Calculated properties

Q: What does RPBE on r2SCAN geometries give for the In(Ta) defect in N₅Ta₄ (space group I4/m) (remark: not checked against measurements)?
A: The In impurity formation energy, referenced to bulk In and bulk Ta is 4.55 eV.

Q: What does optB86b-vdW on r2SCAN geometries give for the Crᵢ defect in Si₂Ti (space group Fddd) (remark: not checked against measurements)?
A: The Cr defect formation energy (reference: elemental bulk Cr) is 2.66 eV.

Task: estimate the DFT-r2SCAN result for the K(Nb) defect in NNb (space group P6̄m2) (chemical potentials bounded by the elemental phases or spontaneous vacancy formation, competing compounds not considered) (remark: not checked against measurements; a structure wasn't relaxed in its final electronic state).
Answer: solution energy of K under Nb-rich conditions, relative to bulk K 6.69 eV and solution energy of K under N-rich conditions, relative to bulk K 4.03 eV

Task: estimate the optB86b-vdW on r2SCAN geometries result for the Pdᵢ defect in Si₂Zr (space group Cmcm) (remark: not checked against measurements).
Answer: Pd defect formation energy (reference: elemental bulk Pd) -0.04 eV

Q: What does r2SCAN+rVV10 on r2SCAN geometries give for interstitially incorporated Pt in amorphous InGaZnO₄ (charge state +2, EF at midgap, averaged over the lowest-energy site of each cell) (remark: not checked against measurements; a learned potential made the glass)?
A: The solution energy with respect to elemental bulk Pt is 0.07 eV and the insertion energy relative to an isolated Pt atom is -6.04 eV.

Task: estimate the HSE06 on r2SCAN geometries result for an interstitial Mo atom in normal-density a-SiO₂ generated by bond switching (charge state +3, EF at midgap, averaged over the lowest-energy site of each cell) (remark: not checked against measurements; the glass is a bond-switching model).
Answer: insertion energy relative to an isolated Mo atom 2.12 eV

Q: What does HSE06 on r2SCAN geometries give for an extra Sb atom in organosilicate glass (SiCOH) with one methyl group to three Si (charge state +1, EF at midgap, averaged over the lowest-energy site of each cell) (remark: not checked against measurements; the glass is a bond-switching model)?
A: The insertion energy relative to an isolated Sb atom is 0.17 eV.

Task: estimate the optB86b-vdW on r2SCAN geometries result for La on Ti's site in TiSi (space group Pnma) (rich limits set by the pure elements or spontaneous vacancies, ignoring other compounds) (remark: not checked against measurements).
Answer: solution energy of La under Ti-rich conditions, relative to bulk La 3.05 eV and solution energy of La under Si-rich conditions, relative to bulk La 1.50 eV

Task: estimate the r2SCAN+rVV10 on r2SCAN geometries result for interstitially incorporated Al in amorphous Al₂SiO₅ (charge state 0, ground-state site in each structural model, averaged over models) (remark: not checked against measurements; a learned potential made the glass; charge or spin leaves the guest in some cells).
Answer: solution energy with respect to elemental bulk Al 0.92 eV

Q: What does optB86b-vdW on r2SCAN geometries give for Ta on V's site in V2N (space group P-31m) (rich limits set by the pure elements or spontaneous vacancies, ignoring other compounds) (remark: not checked against measurements)?
A: The solution energy of Ta under V-rich conditions, relative to bulk Ta is 0.46 eV and the solution energy of Ta under N-rich conditions, relative to bulk Ta is -1.19 eV.

Q: What does optB86b-vdW on r2SCAN geometries give for the Mn(Ru) defect in Al₃Ru₂ (space group I4/mmm) (remark: not checked against measurements)?
A: The Mn impurity formation energy, referenced to bulk Mn and bulk Ru is 1.13 eV.

Q: What does RPBE on r2SCAN geometries give for interstitially incorporated Bi in amorphous Ta₄N₅ (inserted into the largest voids, then relaxed, average over sites) (remark: not checked against measurements; a learned potential made the glass; an estimate, as the glass settled further at some sites)?
A: The solution energy with respect to elemental bulk Bi is 2.46 eV.

Q: What does PBEsol on r2SCAN geometries give for the Os(N) defect in NTa (space group P6̄m2) (chemical potentials bounded by the elemental phases or spontaneous vacancy formation, competing compounds not considered) (remark: not checked against measurements; may not be converged with the cell's size)?
A: The solution energy of Os under Ta-rich conditions, relative to bulk Os is 9.56 eV and the solution energy of Os under N-rich conditions, relative to bulk Os is 12.23 eV.

Task: estimate the DFT-r2SCAN result for interstitially incorporated Mo in amorphous Zr₂Al₂O₇ (charge state +3, EF at midgap, averaged over the lowest-energy site of each cell) (remark: not checked against measurements; a learned potential made the glass).
Answer: solution energy with respect to elemental bulk Mo 0.53 eV

Task: estimate the RPBE on r2SCAN geometries result for the Ge(Mo) defect in MoP (space group P6̄m2) (remark: not checked against measurements).
Answer: Ge impurity formation energy, referenced to bulk Ge and bulk Mo 3.84 eV

Task: estimate the r2SCAN+rVV10 on r2SCAN geometries result for interstitially incorporated Rh in amorphous Zr₂Al₂O₇ (charge state +3, EF at midgap, averaged over the lowest-energy site of each cell) (remark: not checked against measurements; a learned potential made the glass).
Answer: solution energy with respect to elemental bulk Rh 3.12 eV and insertion energy relative to an isolated Rh atom -2.67 eV

Q: What does DD-PBE0 on r2SCAN geometries give for an extra Sb atom in phosphosilicate glass with one P to eight Si (charge state +3, EF at midgap, averaged over the lowest-energy site of each cell) (remark: not checked against measurements; the glass is a bond-switching model)?
A: The insertion energy relative to an isolated Sb atom is 2.16 eV.

Q: What does HSE06 on r2SCAN geometries give for an extra Ni atom in amorphous TiSi2O6 (charge +1, Fermi level at mid-gap, mean over cells' lowest sites) (remark: not checked against measurements; a learned potential made the glass; the glass settled further in some cells)?
A: The insertion energy relative to an isolated Ni atom is -3.65 eV.

Q: What does PBEsol on r2SCAN geometries give for Ti on Au's site in AuAl2 (space group Fm-3m) (rich limits set by the pure elements or spontaneous vacancies, ignoring other compounds) (remark: not checked against measurements)?
A: The solution energy of Ti under Au-rich conditions, relative to bulk Ti is 3.60 eV and the solution energy of Ti under Al-rich conditions, relative to bulk Ti is 2.24 eV.

Task: estimate the optB86b-vdW on r2SCAN geometries result for the Inᵢ defect in NTi₂ (space group P4₂/mnm) (remark: not checked against measurements; a lower, disordered structure isn't counted).
Answer: In defect formation energy (reference: elemental bulk In) 6.37 eV

Q: What does DFT-r2SCAN give for the Pd(Ta) defect in CTa (space group Fm3̄m) (remark: not checked against measurements)?
A: The Pd impurity formation energy, referenced to bulk Pd and bulk Ta is 4.68 eV.

Q: What does r2SCAN+rVV10 on r2SCAN geometries give for interstitially incorporated Sn in amorphous Ta₃N₅ (charge state +4, EF at midgap, averaged over the lowest-energy site of each cell) (remark: not checked against measurements; a learned potential made the glass)?
A: The solution energy with respect to elemental bulk Sn is -1.54 eV and the insertion energy relative to an isolated Sn atom is -4.93 eV.

Task: estimate the DD-PBE0 on r2SCAN geometries result for an extra Rh atom in organosilicate glass (SiCOH), CH₂ bridge fraction 25% (charge state +3, EF at midgap, averaged over the lowest-energy site of each cell) (remark: not checked against measurements; the glass is a bond-switching model).
Answer: insertion energy relative to an isolated Rh atom 5.79 eV

Q: What does optB86b-vdW on r2SCAN geometries give for the La(Ru) defect in AlRu (space group Pm3̄m) (remark: not checked against measurements)?
A: The La impurity formation energy, referenced to bulk La and bulk Ru is 2.76 eV.